First-principles data

At the r2SCAN+rVV10//rev-vdW-DF2 level, the reaction W(CH3)* → W* + CH3* on Si-terminated tetragonal WSi2(112) precovered with 14.5 Si per nm² (lateral cell area: 1.24 nm²) (remark: this method puts whole depositions too far uphill; the surface itself rearranges; an adsorbed state may be short-lived; the search may have missed a lower arrangement of the layer) shows a ΔE of reaction with adsorbates at infinite separation of -1.13 eV.
At the rev-vdW-DF2 level, NH$_{3}$* → NH$_{2}$* + H* on Ru(10-15) with 1.2 2,4-dimethylpentadienyl ligands per nm² preadsorbed (1.69 nm² cell, dmpd: 2,4-dimethylpentadienyl) (remark: not checked against measurements) shows a ΔE of reaction with adsorbates at infinite separation of -0.51 eV.
At the RPBE//rev-vdW-DF2 level, the reaction Ti(CH3)2(Cp)* → Ti(CH3)(Cp)* + CH3* on Si/Ti-terminated Ti5Si3(0001) (remark: this method puts whole depositions too far uphill; the program warned about an electronic state) shows a ΔE of reaction with adsorbates at infinite separation of -0.77 eV.
According to r2SCAN+rVV10//rev-vdW-DF2, the reaction cyclo[C(CH3)CH2CH2CHCH]* → MeCpH* + H* on Al-terminated D023-ZrAl3(110) (MeCpH: 1-methylcyclopentadiene) (remark: not checked against measurements) has a ΔE of reaction with adsorbates at infinite separation of 0.41 eV.
At the HSE06-D3(BJ)//r2SCAN+rVV10 level, the reaction O-H* + O-Ga(NMe2)2* → (O)2Ga(NMe2)* + HNMe2 (later ligand exchange; following O-H* + Ga(NMe2)3 → O-Ga(NMe2)2* + HNMe2; the grafted Ga is bonded to one O and one OH of the surface) on SiO$_{2}$ (amorphous, OH coverage 4.1 nm⁻²) (lateral cell size 1.45 nm²) (remark: not checked against measurements; one patch of a glass that a learned potential made; the starting surface has a lower form) shows a reaction energy to the separated products of 2.29 eV, an energy of reaction to the separated products at the best site found of 0.42 eV, a ΔE to the adsorbed products (before desorption) of -0.12 eV and an energy of desorption of the volatile reaction product of 2.41 eV.
According to HSE06-D3(BJ)//r2SCAN+rVV10, the reaction GeCl3* + H* → GeCl2* + HCl(g) (elimination from an adsorbed fragment; the group's Cl leaves with the other site's H) at two bonded surface atoms (Si-GeCl3 and Si-H) on (110)-oriented Si with an otherwise H-saturated surface (lateral cell size 1.25 nm²) (remark: not checked against measurements) has a reaction energy to the separated products of 2.20 eV, a ΔE to the adsorbed products (before desorption) of 2.01 eV and an energy of desorption of the volatile reaction product of 0.18 eV.
According to r2SCAN+rVV10//rev-vdW-DF2, the reaction OCCHCO* → CHCO* + CO* on Rh(100) (remark: not checked against measurements) has a ΔE of reaction with adsorbates at infinite separation of -0.96 eV.
At the RPBE//rev-vdW-DF2 level, *CoH(PF$_{3}$) → *Co(PF$_{3}$) + *H on the Co/Si-terminated CoSi$_{2}$(110) facet (remark: this method puts whole depositions too far uphill) shows a ΔE of reaction with adsorbates at infinite separation of -0.68 eV.
According to PBE0-D3(BJ) on r2SCAN+rVV10 geometries, the reaction Ge-O + CH3OH → Ge-OCH3 + H-O of one molecule with one Ge-O bond in GeO$_{2}$ in non-crystalline form (one site picked for a low-lying product, d(Ge–O) = 1.77 Å, ∠Ge–O–Ge = 111°, attacked Ge bound to 4 O, leaving O to 2 Ge) (remark: the same calculation in r2SCAN+rVV10 missed its lab check on reaction energies; a learned potential made the glass; other bonds change too; the attacked bond doesn't fully break) has a Δ$_{r}$E relative to the infinitely separated molecule and glass, negative if exoergic of -0.62 eV.
At the RPBE//r2SCAN+rVV10 level, the etch step *TiI + *I → TiI2(g) (the Ti is an adatom, and takes I from the terrace) on Ti(0001) + 3.4 I nm⁻² (terrace) (A = 1.19 nm² per surface cell) (remark: not checked against measurements; its electronic state is in doubt; r2SCAN+rVV10's magnetism here may be an artefact) shows a ΔE$_{rxn}$ with the product adsorbed in its lowest-energy form found of -0.15 eV.
According to r2SCAN+rVV10//rev-vdW-DF2, *Co(CH$_{2}$CHCH$_{2}$)(CO)$_{3}$ + *O → *Co(CO)$_{3}$ + *CH$_{2}$CHCH$_{2}$O on Co(0001) (remark: this method puts whole depositions too far uphill; a ligand is bound by another atom than usual; its magnetic state may differ from rev-vdW-DF2's) has a ΔE of reaction with adsorbates at infinite separation of -0.04 eV.
At the optB88-vdW//rev-vdW-DF2 level, the reaction Ir(CH2CHCHCH)* → Ir* + CH2CHCHCH* on Ir(100) (remark: this method puts whole depositions too far uphill) shows a ΔE of reaction with adsorbates at infinite separation of -0.25 eV.